First-principles data

Within DFT-PBEsol, the (110) surface plane of MgGeN₂ (magnesium germanium nitride) (I-42d, No. 122) (5.0 Å slab) is found to have an IP of 5.15 eV.

Within DFT-HSE06, a neutral F interstitial in CsRbHgF6 (P3m1) (27-atom cell) (remark: doubtful: the cells may differ in a second way, such as a distortion that only some of them made, so their differences needn't come from the stated change) is found to have a density of states within about 0.4 eV of the Fermi energy of 0.287 states/eV per atom.

Ta4Nb4Mo (I4/mmm) was studied in DFT-PBEsol, where its cell volume per atom equals 17.3 Å³/atom.

MgTi₂Pd₉ (P4/mmm, No. 123) was studied in DFT-r2SCAN, where its density of states within about 0.4 eV of the Fermi energy equals 0.567 states/eV per atom.

Within vdW-DF3-opt1, Mo substituting for In (MoIn) in L12 Pt₃In (Pm-3m, No. 221) (substituted fraction x = 1/8) (remark: doubtful: it includes the strain energy of another functional's geometry) is found to have a substitutional energy of -0.21 eV.

Within HSEsol, the (10-10) surface plane of ScRh₄Ga₃ (R-3m, No. 166) (5.0 Å slab) is found to have a theoretical bandgap of 0.00 eV.

Within DFT-HSE06, a neutral Ca interstitial (Caᵢ) in CaMn₂NAs (Cmcm, No. 63) (calculated in a cell of 30 atoms) is found to have a theoretical largest E_g near the Fermi energy of 0.988 eV, a theoretical gap between the highest occupied and lowest unoccupied levels of 0.143 eV, a net spin magnetization integrated over the cell of 0.000 μ_B and a largest local spin magnetic moment μ_spin of 4.036 μ_B.

Within HISS, a neutral Se interstitial (Seᵢ) in Mo₅S₃Se₇ (Cm, No. 8) (calculated in a cell of 45 atoms) is found to have a theoretical largest E_g near the Fermi energy of 1.516 eV and a theoretical gap between the highest occupied and lowest unoccupied levels of 1.516 eV.

Within r2SCAN+SOC, a neutral missing Pd atom (VPd) (site 1 of 3) in Ca₂Pd₃AuSi₄ (P-4m2, No. 115) (40-site supercell, all Δμ = 0 relative to the elemental phases) is found to have a formation energy of 2.17 eV.

Within PET-OMat-S (machine-learned potential), YScCS (P6₃mc, No. 186) is found to have a cell volume per atom of 17.3 Å³/atom.

Within HISS, SrCaYO3 (C2/m) is found to have a density of states within about 0.4 eV of the Fermi energy of 0.167 states/eV per atom and an alloy formation enthalpy from the P-3m1 parent compounds Ca₂YO₃ and Sr₂YO₃ of 25.37 meV atom⁻¹.

The (100) surface plane of ZrTaC₂ (P4/nmm, No. 129) (8.0 Å slab) was studied in DFT-r2SCAN, where its surface formation energy equals 3.30 J m-2.